Simulation summary

crystal, case, method, remark, XPS chemical shift of Al 2p3/2 from the substrate component [eV]
"bare, unpassivated (0001) surface of the α polymorph of Al2O3", "surface Al atom (bonded to 3 O, and to Cl of the adsorbate; 0.4 Å above the adsorbate-free surface's top heavy atom; one of 2 alike) beside the adsorbed product of the step HfCl4 → HfCl3* + Cl*, coverage = 0.73/nm2", PBEsol ΔSCF on r2SCAN+rVV10 geometries, "its lab check passed, but had no case like this; the product may have lower forms", 0.11